Simulation summary

DFT (LDA) predicts that wurtzite GaN alloyed with Be and Zr at 8.33% and 8.33% of the cation sites, respectively (σ = 0, single SQS configuration, Ga40Be4Zr4N48) (remark: not checked against measurements) has a static permittivity perpendicular to c (at fixed strain) of 10.66 and a static permittivity along c (at fixed strain) of 12.70.
hybrid DFT (HSE06) predicts that wurtzite GaN alloyed with Zn and Hf at 16.7% and 16.7% of the cation sites, respectively (σ = 0, single SQS configuration, Ga32Zn8Hf8N48) (remark: not checked against measurements) has a static permittivity perpendicular to c (at fixed strain) of 10.39 and a static permittivity along c (at fixed strain) of 13.27.
r²SCAN+rVV10 gives wurtzite-type GaN doped with magnesium on 4.17% of the cation sites and oxygen on 4.17% of the anion sites (σ = 0, single SQS configuration, Ga46Mg2N46O2) (remark: not checked against measurements) a static permittivity perpendicular to c (at fixed strain) of 9.48 and a static permittivity along c (at fixed strain) of 10.58.
DFT (LDA) predicts that wurtzite AlN alloyed with Zn and Ti at 16.7% and 16.7% of the cation sites, respectively (film orientation (0001), 0% biaxial strain, Al32Zn8Ti8N48 simulation cell, one quasi-random structure) (remark: not checked against measurements) has a static permittivity perpendicular to c (at fixed strain) of 10.34 and a static permittivity along c (at fixed strain) of 12.98.
r²SCAN+rVV10 predicts that wurtzite AlN with Ca on 8.33% of the cation sites and Hf on 8.33% of the cation sites ((0001) film at 0% biaxial strain, one quasi-random Al40Ca4Hf4N48 cell) (remark: not checked against measurements) has a static permittivity perpendicular to c (at fixed strain) of 8.72 and a static permittivity along c (at fixed strain) of 10.94.
DFT-PBEsol predicts that wurtzite AlN alloyed with Mg and Zr at 16.7% and 16.7% of the cation sites, respectively (film orientation (0001), +3% biaxial strain, Al32Mg8Zr8N48 simulation cell, one quasi-random structure) (remark: not checked against measurements) has a static permittivity perpendicular to c (at fixed strain) of 10.49 and a static permittivity along c (at fixed strain) of 16.97.
r²SCAN+rVV10 predicts that wurtzite AlN alloyed with Sc at 33.3% of the cation sites (film orientation (0001), +1% biaxial strain, Al32Sc16N48 simulation cell, one quasi-random structure) (remark: not checked against measurements) has a static permittivity perpendicular to c (at fixed strain) of 9.54 and a static permittivity along c (at fixed strain) of 13.83.
DFT (r2SCAN) gives wurtzite Al0.67Sc0.33N alloyed with In at 12.5% of the cation sites (σ = 0, single SQS configuration, Al26Sc16In6N48) a static permittivity perpendicular to c (at fixed strain) of 9.88 and a static permittivity along c (at fixed strain) of 13.23.
DFT (r2SCAN) predicts that wurtzite AlN alloyed with Be and Ge at 25% and 25% of the cation sites, respectively (σ = 0, single SQS configuration, Al24Be12Ge12N48) has a static permittivity perpendicular to c (at fixed strain) of 9.21 and a static permittivity along c (at fixed strain) of 10.31.
r²SCAN+rVV10 predicts that wurtzite AlN:Sc with 25% cation substitution and Sc columns running along the c axis (no external stress, supercell composition Al36Sc12N48) has a static permittivity perpendicular to c (at fixed strain) of 9.10 and a static permittivity along c (at fixed strain) of 11.77.
r²SCAN+rVV10 predicts that wurtzite AlN with B on 16.7% of the cation sites and Gd on 16.7% of the cation sites (stress-free, one quasi-random Al32B8Gd8N48 cell) has a static permittivity perpendicular to c (at fixed strain) of 11.01 and a static permittivity along c (at fixed strain) of 13.40.
DFT-PBEsol gives wurtzite Al0.75Sc0.25N alloyed with Ga at 16.7% of the cation sites (σ = 0, single SQS configuration, Al28Sc12Ga8N48) a static permittivity perpendicular to c (at fixed strain) of 9.90 and a static permittivity along c (at fixed strain) of 12.75.
DFT (r2SCAN) predicts that wurtzite AlN alloyed with Ca and Si at 8.33% and 8.33% of the cation sites, respectively (film orientation (0001), -3% biaxial strain, Al40Ca4Si4N48 simulation cell, one quasi-random structure) (remark: not checked against measurements) has a static permittivity perpendicular to c (at fixed strain) of 7.98 and a static permittivity along c (at fixed strain) of 9.59.
r²SCAN+rVV10 gives wurtzite-type AlN doped with hafnium on 8.33% of the cation sites and carbon on 8.33% of the anion sites (σ = 0, single SQS configuration, Al44Hf4C4N44) a static permittivity perpendicular to c (at fixed strain) of 8.61 and a static permittivity along c (at fixed strain) of 13.18.
DFT-PBEsol predicts that wurtzite Al0.67Sc0.33N with La on 8.33% of the cation sites ((0001) film at 0% biaxial strain, one quasi-random Al28Sc16La4N48 cell) (remark: not checked against measurements) has a static permittivity perpendicular to c (at fixed strain) of 11.91 and a static permittivity along c (at fixed strain) of 16.21.
r²SCAN+rVV10 predicts that wurtzite-type Al0.67Sc0.33N doped with titanium on 2.08% of the cation sites and carbon on 2.08% of the anion sites (σ = 0, single SQS configuration, Al31Sc16TiCN47) has a static permittivity perpendicular to c (at fixed strain) of 9.66 and a static permittivity along c (at fixed strain) of 13.48.
DFT (LDA) gives wurtzite AlN alloyed with Mg and Hf at 16.7% and 16.7% of the cation sites, respectively (film orientation (0001), +3% biaxial strain, Al32Mg8Hf8N48 simulation cell, one quasi-random structure) (remark: not checked against measurements) a static permittivity perpendicular to c (at fixed strain) of 9.71 and a static permittivity along c (at fixed strain) of 15.86.
hybrid DFT (HSE06) predicts that wurtzite GaN with Li on 12.5% of the cation sites and Ti on 25% of the cation sites (stress-free, one quasi-random Ga30Ti12Li6N48 cell) (remark: not checked against measurements) has a static permittivity perpendicular to c (at fixed strain) of 11.12 and a static permittivity along c (at fixed strain) of 16.33.
DFT (r2SCAN) predicts that wurtzite GaN alloyed with Li and Si at 8.33% and 16.7% of the cation sites, respectively (σ = 0, single SQS configuration, Ga36Si8Li4N48) (remark: not checked against measurements) has a static permittivity perpendicular to c (at fixed strain) of 9.72 and a static permittivity along c (at fixed strain) of 10.39.
DFT (r2SCAN) predicts that wurtzite ZnO alloyed with Mg at 66.7% of the cation sites (film orientation (0001), -2% biaxial strain, Mg32Zn16O48 simulation cell, one quasi-random structure) (remark: not checked against measurements) has a static permittivity perpendicular to c (at fixed strain) of 6.06 and a static permittivity along c (at fixed strain) of 6.88.
r²SCAN+rVV10 gives wurtzite GaN with Ca on 16.7% of the cation sites and Hf on 16.7% of the cation sites (stress-free, one quasi-random Ga32Ca8Hf8N48 cell) (remark: not checked against measurements) a static permittivity perpendicular to c (at fixed strain) of 11.01 and a static permittivity along c (at fixed strain) of 13.45.
r²SCAN+rVV10 gives wurtzite AlN with Zr on 6.25% of the cation sites and compensating vacancies on 2.08% of the cation sites ((0001) film at +3% biaxial strain, one quasi-random Al44Zr3N48 cell) (remark: not checked against measurements) a static permittivity perpendicular to c (at fixed strain) of 8.89 and a static permittivity along c (at fixed strain) of 12.55.
r²SCAN+rVV10 predicts that wurtzite AlN alloyed with Mg and Ta at 16.7% and 8.33% of the cation sites, respectively (σ = 0, single SQS configuration, Al36Mg8Ta4N48) has a static permittivity perpendicular to c (at fixed strain) of 8.48 and a static permittivity along c (at fixed strain) of 10.33.
hybrid DFT (HSE06) gives wurtzite GaN alloyed with Sr and Ge at 12.5% and 12.5% of the cation sites, respectively (σ = 0, single SQS configuration, Ga36Sr6Ge6N48) (remark: not checked against measurements) a static permittivity perpendicular to c (at fixed strain) of 10.67 and a static permittivity along c (at fixed strain) of 11.40.